Computed values

[DFT-r2SCAN] TeO3 [R-3c], -3% biaxial strain in the (0001) plane (remark: doubtful: two programs disagree under PBEsol): theoretical E_g (direct) = 2.030 eV
[DFT-HSE06] Ga₂B₂As₃Sb [R3m, No. 160]: theoretical E_g (direct) = 0.722 eV, reciprocal of the direction-averaged inverse hole effective mass = 0.178 mₑ